LAK on r2SCAN geometries gives an O atom (bonded to 2 In and 1 Ga at 1.84 to 2.19 Å) in amorphous phase of InGaZnO4 (270 K/ps quench) (non-defective cell, melt-quench realization 3) (remark: such values missed their lab check; a learned potential made the glass) a ¹⁷O QCC (C_Q) of 3.86 MHz.